First-principles data

Q: What does r2SCAN with HSE06's shift give for amorphous (ZrO2)0.802(Al2O3)0.07(SiO2)0.128 (remark: a learned potential made the glass)?
A: The theoretical optical band gap E_g from the Tauc plot is 5.190 eV and the refractive index (633 nm) is 2.079.

Task: estimate the r2SCAN with HSE06's shift result for amorphous Ge10Sb8Te82 (remark: a learned potential made the glass; this method failed a lab check: Tauc gap, between like materials).
Answer: theoretical optical band gap E_g from the Tauc plot 0.526 eV

Q: What does r2SCAN with HSE06's shift give for amorphous (Ta2O5)0.887(TeO2)0.113 (remark: a learned potential made the glass)?
A: The theoretical optical band gap E_g from the Tauc plot is 4.577 eV and the refractive index (633 nm) is 2.101.

Task: estimate the r2SCAN with HSE06's shift result for amorphous Si92Al8 oxynitride with 74% N (remark: a learned potential made the glass).
Answer: theoretical optical band gap E_g from the Tauc plot 4.860 eV and refractive index (633 nm) 1.920

Q: What does r2SCAN with HSE06's shift give for amorphous Ge35Sb25Te40 (remark: a learned potential made the glass; this method failed a lab check: Tauc gap, between like materials)?
A: The theoretical optical band gap E_g from the Tauc plot is 0.263 eV.

Task: estimate the r2SCAN with HSE06's shift result for amorphous Ge17As18Sb9Se56 (remark: a learned potential made the glass; this method failed a lab check: Tauc gap, between like materials).
Answer: theoretical optical band gap E_g from the Tauc plot 1.405 eV

Task: estimate the r2SCAN with HSE06's shift result for glassy Si$_{0.54}$Al$_{0.25}$B$_{0.14}$Ti$_{0.07}$O$_{1.805}$ (remark: a learned potential made the glass).
Answer: theoretical optical band gap E_g from the Tauc plot 4.626 eV and refractive index (633 nm) 1.547

Task: estimate the r2SCAN with HSE06's shift result for amorphous Ag13Ge16Te71 (remark: a learned potential made the glass; this method failed a lab check: Tauc gap, between like materials).
Answer: theoretical optical band gap E_g from the Tauc plot 0.400 eV

Task: estimate the r2SCAN with HSE06's shift result for amorphous Sb55Te35Se10 (remark: a learned potential made the glass; this method failed a lab check: Tauc gap, between like materials).
Answer: theoretical optical band gap E_g from the Tauc plot 0.542 eV

Q: What does r2SCAN with HSE06's shift give for amorphous Si0.48Al0.4Ca0.12O1.417N0.175 (remark: a learned potential made the glass)?
A: The theoretical optical band gap E_g from the Tauc plot is 5.834 eV and the refractive index (633 nm) is 1.633.

Q: What does r2SCAN with HSE06's shift give for amorphous Al0.54La0.46O1.091N0.273 (remark: a learned potential made the glass)?
A: The theoretical optical band gap E_g from the Tauc plot is 3.970 eV and the refractive index (633 nm) is 2.003.

Q: What does r2SCAN with HSE06's shift give for amorphous La53Hf23Zr17Si7 oxide (remark: a learned potential made the glass)?
A: The theoretical optical band gap E_g from the Tauc plot is 5.346 eV and the refractive index (633 nm) is 2.047.